| Compound | Method | E$_{seg}$ relative to the bulk [eV] | Electron barrier height shift [eV] |
|---|---|---|---|
| B for Ge in plane 3 (site 3, with 2 Ge and 2 Si as neighbours) at a contact of amorphous Ti0.50(Si,Ge)0.50 on Si0.5Ge0.5, sample 1 | HSE06 + spin-orbit coupling | -0.58 | 0.658 |
| As_Si at the a-Ti$_{0.50}$(Si,Ge)0.50/Si$_{0.5}$Ge$_{0.5}$ contact (sample 15, plane 1, site 1, neighbours: 3 Ge, 1 Si) | HSE06 + spin-orbit coupling | -1.01 | -0.420 |
| Sb for Si in plane 5 (site 1, with 4 Si as neighbours) at a contact of amorphous Pt0.50Si0.50 on Si, sample 1 | HSE06 + spin-orbit coupling | -0.64 | -1.545 |
| Ga for Ge in the film (site 9, with 5 Ti, 1 Ge and 2 Si as neighbours) at a contact of amorphous Ti0.50(Si,Ge)0.50 on Si0.5Ge0.5, sample 4 | HSE06 + spin-orbit coupling | -0.73 | -0.02 |
| B_Si defect at film site 8 of Si/a-Ti$_{0.50}$Si$_{0.50}$ interface sample 1 (coordination environment: 7 Ti, 1 Si) | HSE06 (our DFT code, unrelaxed, k points: 2) | -1.45 | 0.027 |
| Sb for Si in plane 2 (site 4, with 1 Co and 4 Si as neighbours) at a contact of amorphous Co0.50Si0.50 on Si, sample 2 | HSE06 (VASP, unrelaxed, spin orbit: False) | -1.00 | -0.550 |
| P for Si in plane 2 (site 1, with 4 Si as neighbours) at a contact of amorphous Co0.50Si0.50 on Si, sample 2 | HSE06 (our DFT code, unrelaxed, k points: 2) | -0.95 | -0.500 |
| interstitial Se in the amorphous film of an a-Ti$_{0.50}$(Si,Ge)0.50/Si$_{0.5}$Ge$_{0.5}$ contact (site 3, 3 Ti, 1 Ge and 3 Si neighbors, sample 10) | HSE06 + spin-orbit coupling | -2.24 | -0.100 |
| Sn substituting for Si in plane 3 (site 1, 4 Si neighbors) at the a-Ti$_{0.50}$Si$_{0.50}$/Si interface, sample 7 | HSE06 + spin-orbit coupling | 0.16 | -0.057 |
| Ga substituting for Si in plane 4 (site 4, 4 Si neighbors) at the a-Ti$_{0.50}$Si$_{0.50}$/Si interface, sample 9 | HSE06 + spin-orbit coupling | -1.23 | 0.621 |
| Si/amorphous Hf$_{0.50}$Si$_{0.50}$ interface (sample 3) with B in place of Si at site 2 of layer 1 (neighboring atoms: 3 Hf and 3 Si) | HSE06 + spin-orbit coupling | -1.35 | -0.004 |
| P for Si in the film (site 7, with 7 Ti and 2 Si as neighbours) at a contact of amorphous Ti0.50Si0.50 on Si, sample 17 | HSE06 + spin-orbit coupling | -0.95 | 0.120 |
| In substituting for Si in plane 3 (site 4, 4 Si neighbors) at the a-Ti$_{0.33}$Si$_{0.67}$/Si interface, sample 2 | r2SCAN (VASP, unrelaxed, k points: 4, spin orbit: False) | -0.9 | 0.470 |
| Sb for Ge in plane 1 (site 3, with 3 Ti, 1 Ge and 2 Si as neighbours) at a contact of amorphous Ti0.62(Si,Ge)0.38 on Si0.5Ge0.5, sample 3 | HSE06 + spin-orbit coupling | -0.99 | -0.099 |
| As_Si defect at film site 12 of Si/a-Ti$_{0.33}$Si$_{0.67}$ interface sample 1 (coordination environment: 4 Ti, 4 Si) | HSE06 + spin-orbit coupling | -0.54 | 0.005 |
| P-doped a-Ti$_{0.50}$(Si,Ge)0.50/Si$_{0.5}$Ge$_{0.5}$ contact (wide sample 10, dopant on Si site 1 in plane 3, coordination: 1 Ge + 3 Si) | r2SCAN (our DFT code, on VASP's structure) | -0.73 | -0.306 |